Computed values

We ran PET-OMAD-S (machine-learned potential) on Ta2Rh (space group I4/mcm) and found that its lowest q = 0 optical phonon frequency ν_opt (minus sign if imaginary) is 83.21 1/cm. We ran DFT (PBEsol) on LaYAgZn (space group P4mm) and found that its lowest q = 0 optical phonon frequency ν_opt (minus sign if imaginary) is 76.29 1/cm. When Fe3Ge2 (space group R-3m) is calculated with DFT (r2SCAN) (remark: doubtful), the lowest q = 0 optical phonon frequency ν_opt (minus sign if imaginary) is 97.35 1/cm. We ran DFT (PBEsol) on Hf2Ni3CuAl2 (space group P3m1) and found that its lowest q = 0 optical phonon frequency ν_opt (minus sign if imaginary) is 103.7 1/cm. When ZrIr2In (space group I4/mmm) is calculated with PET-MAD-S 1.6 (machine-learned potential), the lowest q = 0 optical phonon frequency ν_opt (minus sign if imaginary) is 114.3 1/cm. We ran rev-vdW-DF2 on BaCaPb (space group P4/nmm) and found that its lowest q = 0 optical phonon frequency ν_opt (minus sign if imaginary) is 41.58 1/cm. We ran PET-OMat-S (machine-learned potential) on Hf6NiSe2 (space group P-62m) and found that its lowest q = 0 optical phonon frequency ν_opt (minus sign if imaginary) is 69.22 1/cm. When TiMnCoGe (space group F-43m) is calculated with SevenNet-0 (machine-learned potential), the lowest q = 0 optical phonon frequency ν_opt (minus sign if imaginary) is 94.88 1/cm. We ran DFT (PBEsol) on Mg2MnSe3 (space group Imm2) (remark: not the ground state) and found that its lowest q = 0 optical phonon frequency ν_opt (minus sign if imaginary) is 59.33 1/cm. We ran PET-OMat-S (machine-learned potential) on Ta5Mo4 (space group I4/mmm) and found that its lowest q = 0 optical phonon frequency ν_opt (minus sign if imaginary) is 99.51 1/cm. When TiTaIr2 (space group P4/mmm) is calculated with PET-OMat-S (machine-learned potential), the lowest q = 0 optical phonon frequency ν_opt (minus sign if imaginary) is 79.83 1/cm. We ran PET-OMAD-S (machine-learned potential) on Nb8Ir (space group Fmmm) and found that its lowest q = 0 optical phonon frequency ν_opt (minus sign if imaginary) is 104.6 1/cm. We ran MACE-MPA-0 (machine-learned potential) on SrCO3 (space group Ama2) and found that its lowest q = 0 optical phonon frequency ν_opt (minus sign if imaginary) is 60.81 1/cm. When Sr4PbSe5 (space group I4/m) is calculated with SevenNet-l3i5 (machine-learned potential), the lowest q = 0 optical phonon frequency ν_opt (minus sign if imaginary) is 28.74 1/cm. When CoPt2Ni (space group I4/mmm) is calculated with PET-OMat-S (machine-learned potential), the lowest q = 0 optical phonon frequency ν_opt (minus sign if imaginary) is 98.66 1/cm. We ran DFT (PBEsol) on KZrSe2F (space group P2_1/m) and found that its lowest q = 0 optical phonon frequency ν_opt (minus sign if imaginary) is 29.30 1/cm. We ran DFT (PBEsol) on Sc4Bi2O (space group I4/mmm) and found that its lowest q = 0 optical phonon frequency ν_opt (minus sign if imaginary) is 58.47 1/cm. We ran PET-OMat-S (machine-learned potential) on MnFe4Al3 (space group P4/mmm) and found that its lowest q = 0 optical phonon frequency ν_opt (minus sign if imaginary) is 125.8 1/cm. When Mn2Sn3O8 (space group C2/m) is calculated with DFT (PBEsol), the lowest q = 0 optical phonon frequency ν_opt (minus sign if imaginary) is 109.0 1/cm. When KNaRu2O6 (space group C2/c) is calculated with MACE-MPA-0 (machine-learned potential) (remark: not the ground state; doubtful: it relaxed to a cell whose proportions differ from the given one's by over 8%), the lowest q = 0 optical phonon frequency ν_opt (minus sign if imaginary) is 55.50 1/cm. When Al3PAs2 (space group P6_3mc) is calculated with DFT (PBEsol), the lowest q = 0 optical phonon frequency ν_opt (minus sign if imaginary) is 44.80 1/cm. We ran DFT (PBEsol) on Co2NiCu (space group P3m1) and found that its lowest q = 0 optical phonon frequency ν_opt (minus sign if imaginary) is 95.33 1/cm. We ran DFT (PBEsol) on MnFeS3 (space group P2_1/m) and found that its lowest q = 0 optical phonon frequency ν_opt (minus sign if imaginary) is 121.3 1/cm. When Cd5HgTe6 (space group C2) is calculated with MACE-MPA-0 (machine-learned potential), the lowest q = 0 optical phonon frequency ν_opt (minus sign if imaginary) is 28.08 1/cm.